An O atom (bonded to 1 Ga and 2 Zn; 3.22 Å from the defect) at interstitial H (charge +1; as a hydroxyl; nearest metals Zn at 2.4 Å, Ga at 2.5 Å, In at 2.8 Å, In at 2.9 Å and Zn at 2.9 Å) in InGaZnO4 (amorphous) was studied in HSE06 on r2SCAN geometries (remark: such values missed their lab check; a learned potential made the glass; includes a lasting rearrangement of the glass), where its quadrupole coupling C_Q of ¹⁷O equals 6.58 MHz. An O atom (bonded to 2 In and 2 Zn; to 2 In and 1 Zn without the defect; 3.80 Å from the defect) at an O vacancy (charge 0; the missing O was bonded to 2 In and 2 Zn; nearest metals Zn at 1.6 Å, In at 1.7 Å, In at 2.4 Å, Zn at 2.4 Å and Zn at 3.7 Å) in In-Ga-Zn oxide (amorphous, 2:1:3 metal atomic ratio) was studied in HSE06 on r2SCAN geometries (remark: such values missed their lab check; a learned potential made the glass; the sign means little, as η is near 1), where its quadrupole coupling C_Q of ¹⁷O equals 3.54 MHz.